Simulation summary

At the a mean-field microkinetic model on r2SCAN+rVV10//rev-vdW-DF2 (worse than guessing on published processes) level, thermal atomic layer deposition of rhodium on Rh(111) using Rh(EtCp)(cod) followed by HI and then H2 (doses: 10 Pa for 2 s then 100 Pa for 10 s then 100 Pa for 10 s, with 5 s purges, cod: 1,5-cyclooctadiene) (remark: this model missed its lab check; the model has no sink for the precursor's carbon, so any that stays limits growth; the slab's lower magnetic state isn't used; no growth of Rh; that may be false, as this functional puts deposition too far uphill) shows a net per-cycle Rh growth at 100 °C of 0.00 atoms/nm².